Calculated properties

## 4H-SiC (P63mc, no. 186), H_{i}, 4H host, defect charge +1
DFT (PBEsol) results
remark: rough, as an atom is too loosely held to be harmonic; rough, as it relaxed to another structure than r2SCAN's; that move may be an artifact of one k-point; rough, as its distortion may be an artifact of one k-point
radial force constant of the shortest H–C pair: 20.9 eV/Å²
H–Si bond-stretching force constant (2 nearest Si neighbours): 4.1 eV/Å²
k_stretch(H–C) for the 2nd–3rd closest C atoms to H: -0.1 eV/Å²
H–Si bond-stretching force constant k (3rd closest Si atom): 2.5 eV/Å²
H–C stretching force constant for the 4th nearest C atom: -0.1 eV/Å²